| Compound | Symmetry | System | Functional | Remark | Result |
|---|---|---|---|---|---|
| subsurface interstitial F under the Al-terminated θ-CuAl2(001) surface | - | 1.4 F atoms/nm², most stable site 2.15 to 5 Å deep | rev-vdW-DF2 | - | largest displacement of a host atom 0.45 Å; strain energy of the host lattice 0.65 eV |
| AlH3(N(CH3)3) adsorbed on Mo(110) precovered with 2.9 (CH3)3CN per nm² | - | slab cell with a surface area of 1.75 nm² | RPBE//rev-vdW-DF2 | the same calculation in rev-vdW-DF2 missed its lab check on clean surfaces; it may split as it lands; an adsorbed state may be short-lived; the clean surface's cell may differ in width | change in adsorption energy from the clean surface (positive if weaker) 1.92 eV |
| Ge(100)-(2×1) slab with one H per dimer atom, after 4.7 HCl molecules per nm² are adsorbed | - | removal of one surface atom as GeCl4(g), 1.28 nm² slab cell | RPBE//r²SCAN+rVV10 | not checked against measurements; a rebuilt layer, which a real surface needn't reach; an upper bound | removal energy (at the easiest site found, with any ligands taken from the surface) 1.46 eV |
| Zn atom occupying an Ti site in amorphous Ti42Si8N50 | - | sample mean, one value per site | PBEsol on r²SCAN geometries | not checked against measurements; a learned potential made the glass; sites were chosen for an easy hop of the host's atom | binding energy to a neighbouring Ti vacancy (positive if they attract) 0.28 eV; barrier to hop into a neighbouring Ti vacancy 0.29 eV |
| GaP | - | vacancy–magnesium defect pair (Vac(P)–Mg(Ga)), charge +1, spin 1/2, about C3v symmetry, nucleus: P with 4 Ga at 2.36 to 2.37 Å, 5.78 Å from the atom with the most spin, mean of 3 alike | HSE06 hybrid DFT | this charge is never the stable one; the isotropic part lacks core polarization | principal ³¹P hyperfine value (smallest in size) 6.14 MHz; principal ³¹P hyperfine value (middle in size) 6.30 MHz; principal ³¹P hyperfine value (largest in size) 14.1 MHz |
| amorphous In-Ga-Zn oxide (In:Ga:Zn = 2:1:3) | - | O atom (bonded to 2 In, 1 Ga and 1 Zn; 3.54 Å from the defect) at interstitial H (charge -1; as H on metal; nearest metals Zn at 1.7 Å, In at 1.9 Å, Zn at 2.9 Å, Zn at 3.4 Å and Ga at 3.5 Å) | r2SCAN meta-GGA | not checked against measurements; a learned potential made the glass; usually not the lowest form at this charge; includes a lasting rearrangement of the glass; without the cell's charged background, about 0.2 eV higher per unit of positive charge; with the core hole its sign may differ | initial-state O 1s binding-energy shift (relative to its element's mean in the defect-free film) -0.25 eV; initial-state O 1s binding-energy shift (relative to the same atom without the defect) 0.00 eV |
| gaseous PdI | - | name: palladium monoiodide | binary-encounter-Bethe (BEB) theory on G0W0 levels//ωB97X-D3(BJ) | not checked against measurements | electron-impact ionization rate coefficient (Maxwellian electrons, kT = 2 eV) 8.9e-16 m³/s; electron-impact ionization rate coefficient (Maxwellian electrons, kT = 3 eV) 5.6e-15 m³/s; electron-impact ionization rate coefficient (Maxwellian electrons, kT = 5 eV) 2.8e-14 m³/s; electron-impact ionization rate coefficient (Maxwellian electrons, kT = 10 eV) 1.1e-13 m³/s |
| a-InGaZnO4 (6.9 OH/nm²) | - | band of the bend of OH bonded to Ga and In (mixed with the bend of OH bonded to two Zn; the 3rd highest in wavenumber of 3 such; one mode per cell) at the reacting site after the step O-H* + AlMe3 → O-AlMe2* + CH4, 1.2 nm² per periodic cell | r²SCAN+rVV10 | not checked against measurements; one small patch, and a learned potential made the glass; the product may have lower forms | infrared intensity (per cell, field normal to the surface) 0.6 km/mol |
| A-type La2O3 | - | iron on the lanthanum site (Fe(La)), charge +3, spin 2, about C1 symmetry, nucleus: Fe with 4 O at 1.70 to 1.73 Å, part of the defect and with the most spin | HSE06 hybrid DFT | transition-metal guests' couplings missed their lab check; this charge is never the stable one; a lower, rearranged state exists; the orbital term is left out, and may be large | isotropic ⁵⁷Fe hyperfine coupling a -9.66 MHz; axial ⁵⁷Fe hyperfine coupling b (A∥ = a + 2b) -1.29 MHz |
| pristine RuAl(110) | - | ordered monolayer of the carboxylic acid C12H24O2 (R-COOH → RCOO* + ½ H2, R = undecyl), 3.99 molecules per square nanometre, with 1 in the computational cell | optB88-vdW on rev-vdW-DF2 geometries | not checked against measurements; r2SCAN+rVV10's magnetism here may be an artefact | reaction energy per molecule (from the uncoated surface and the gas, negative if favourable) -2.59 eV |
| the gas-phase abstraction Sb(N(CH3)2)3 + H → Sb(CH3NCH2)(N(CH3)2)2 + H2 | - | - | PBE0-D3(BJ)//ωB97X-D3(BJ) | the same calculation in ωB97M-V missed its lab check on activation energies | activation enthalpy at 298 K (from separated reactants, doublet path) -5.8 kJ/mol |
| bixbyite-phase Y2O3(111) after hydroxylation, with 3.1 OH/nm² in bridging positions | - | surface Y atom (bonded to 6 O, and to Cl of the adsorbate; 1.5 Å below the adsorbate-free surface's top heavy atom; one of 4 alike) beside reacted HfCl4 (split into Cl3Hf (on O and Y) and Cl (on Y)), coverage 0.52 × 10¹⁴ cm⁻² | PBEsol ΔSCF on r²SCAN+rVV10 geometries | its lab check passed, but had no case like this; its calibration, in a metal, may not carry over; other products may be lower; less sure for a transition metal in a compound | core-level Y 3d5/2 binding energy (from the vacuum level of the adsorbate-free surface, calibrated to one measured line) 160.25 eV |
| C | Fd-3m | carbon–silicon defect pair (C(i)–Si(C)), most favourable atomic arrangement for each defect charge | DD-r²SCAN | - | lowest principal value of the elastic dipole (positive if it expands the crystal) (charge 0) 37.6 eV; middle principal value of the elastic dipole (positive if it expands the crystal) (charge 0) 42.9 eV; highest principal value of the elastic dipole (positive if it expands the crystal) (charge 0) 89.3 eV |
| [Zr(H2PO4)(OH)(H2O)6]²⁺(aq) + H3PO4(aq) ⇌ [Zr(H2PO4)2(H2O)6]²⁺(aq) + H2O | - | ligand, in any protonation state: phosphate | LC-ωPBE-D3(BJ)/SMD//B3LYP-D4 with no outer waters | not checked against measurements, and ωB97M-V/SMD's mean absolute error on binding constants is 9.3 log units | log10 of the equilibrium constant at 25 °C 9.4 |
| In-Ga-Zn oxide (amorphous, 4:1:1 metal atomic ratio) | - | O atom (bonded to 2 In and 2 Ga; 2.57 Å from the defect) at an O vacancy holding one H (charge +1; as H on metal; the missing O was bonded to 3 In; nearest metals In at 2.1 Å, In at 2.3 Å, In at 2.5 Å, In at 3.1 Å and In at 3.2 Å) | r2SCAN meta-GGA | not checked against measurements; a learned potential made the glass; without the cell's charged background, about 0.2 eV higher per unit of positive charge; with the core hole its sign may differ | initial-state O 1s binding-energy shift (relative to its element's mean in the defect-free film) 0.12 eV; initial-state O 1s binding-energy shift (relative to the same atom without the defect) 0.28 eV |
| hydroxylated (0001) surface of α-Al2O3 with a bridging OH density of 15.3 nm⁻² | - | reaction O-AlMeCl* + O3 → O-AlCl(OOOMe)* (oxidant's insertion; following O-H* + AlMe2Cl → O-AlMeCl* + CH4; the grafted Al is bonded to one O and two OH of the surface), in-plane supercell area 1.37 nm² | ωB97M-V//r²SCAN+rVV10 | not checked against measurements | reaction energy (from the separated reactants to the product) -3.85 eV; reaction energy (from the separated reactants to the product, at the best site found) -3.96 eV |
| bare monoclinic ZrO2(001) | - | O atom (in CH3O; bonded to C, and to 2 Zr of the surface) of reacted MeOH (split into CH3O (on Zr) and H (on O)), coverage 0.93 per nm² | PBEsol ΔSCF on r²SCAN+rVV10 geometries | not checked against measurements; the surface is metastable, as it has a lower form; other products may be lower | core-level O 1s binding-energy shift (relative to O bonded to H and C in gaseous MeOH) -2.10 eV |
| Pt2Al3 | P-3m1 | free-standing 0.63 nm thick (01-12) film, 9 atomic layers, 300 K, current along [01-1-1] | PBEsol on rescaled r²SCAN geometries | not checked against measurements | ballistic conductance per width (Fermi level shifted by -0.2 eV) 4.08 G₀/nm; ballistic conductance per width (Fermi level shifted by -0.1 eV) 3.84 G₀/nm; ballistic conductance per width (Fermi level shifted by +0.1 eV) 2.72 G₀/nm; ballistic conductance per width (Fermi level shifted by +0.2 eV) 2.43 G₀/nm |
| hcp-Ru STGB (10-11)[1-210] with Y solute | - | substituted for the most compressed Ru atom, one solute atom per 0.66 nm² of grain boundary | r2SCAN meta-GGA | this method missed its lab check | segregation energy from a substitutional site in bulk Ru (negative if bound) 0.34 eV |
| gas-phase ligand exchange via proton transfer ScCl3 + CH3C(O)OH → Sc(CH3C(O)O)Cl2 + HCl | - | - | transition-state theory with Eckart tunneling on CCSD(T)//ωB97X-D3(BJ) | the same calculation in ωB97M-V missed its lab check on rates; in ωB97M-V at 300 °C it's limited by collisions, so only an upper bound; overstated, as the saddle lies below the reactants; its basis overbinds saddles with such heavy atoms, so the barrier is probably too low | log10 of the rate constant in cm³ molecule⁻¹ s⁻¹ (100 °C, high-pressure limit) -9.5; log10 of the rate constant in cm³ molecule⁻¹ s⁻¹ (200 °C, high-pressure limit) -9.4; log10 of the rate constant in cm³ molecule⁻¹ s⁻¹ (300 °C, high-pressure limit) -9.4; log10 of the rate constant in cm³ molecule⁻¹ s⁻¹ (400 °C, high-pressure limit) -9.4 |
| (Li, In)-codoped w-ZnO with Li on 16.7% and In on 16.7% of cation sites | - | stress-free, one Zn32Li8In8O48 SQS, homogeneous ferroelectric reversal along the path through the layered-hexagonal nonpolar reference | DFT (PBEsol) | the same calculation in r2SCAN+rVV10 missed its lab check; real films switch at far lower fields | intrinsic coercive field from the path's steepest slope (forward) 8.8 MV/cm; intrinsic coercive field from the path's steepest slope (backward) 8.0 MV/cm |
| interstitial O in the subsurface of Co/Si-terminated CoSi(100) | - | weakest-bound O at 10.3 atoms/nm² (8/cell), most stable subsurface site at depth ≤ 2.15 Å, others still adsorbed | rev-vdW-DF2 | - | vibrational frequency of O in the fixed host (lowest of three modes) 416 cm⁻¹; vibrational frequency of O in the fixed host (middle of three modes) 524 cm⁻¹; vibrational frequency of O in the fixed host (highest of three modes) 682 cm⁻¹ |
| (101) surface of α-cristobalite SiO2 with 4.9 Q³ silanols per nm² | - | reaction O-ZrI3* + NH3 → O-ZrI2(NH2)* + HI (co-reactant's ligand exchange; following O-H* + ZrI4 → O-ZrI3* + HI; the grafted Zr is bonded to one O and one OH of the surface), A_cell = 1.63 nm² | HSE06-D3(BJ)//r²SCAN+rVV10 | - | calculated gap of the thin slab with its surface states (before the step) 3.68 eV; highest occupied level of the slab (before the step, relative to vacuum) -7.29 eV; lowest unoccupied level of the slab (before the step, relative to vacuum) -3.61 eV; calculated gap of the thin slab with its surface states (at the transition state) 3.91 eV; calculated gap of the thin slab with its surface states (after the step, with any gaseous product gone) 4.23 eV; highest occupied level of the slab (after the step, with any gaseous product gone, relative to vacuum) -7.33 eV |
| pristine AlN(10-10) | - | ordered monolayer of the amine C8H19N (R-NH2 → RNH2*, R = octyl), 4.32 molecules per square nanometre, with 2 in the computational cell | rev-vdW-DF2 | not checked against measurements; protons moved, so the layer isn't quite the equation's product | reaction energy per molecule (from the uncoated surface and the gas, negative if favourable) -3.01 eV; reaction energy per area (from the uncoated surface and the gas, negative if favourable) -13.0 eV/nm² |